Computed values

Al1 C2 In1 Ta4 in P-6m2, hexagonal by r2SCAN → λ_dip (reflectance) 550 nm, reflectance at the dip minimum 41 %
Al2 Ca1 Pd4 Y1 in P-6m2, hexagonal by r2SCAN → unscreened Drude plasma energy 5.41 eV, minimum unscreened plasma energy over polarizations 4.29 eV, lowest plasmon energy ħω_pl 11.87 eV, −Re(ε)/Im(ε) at a wavelength of 633 nm 0.85, opaque-surface solar absorptance α_sol 33 %, T_vis of a 10 nm film 51 %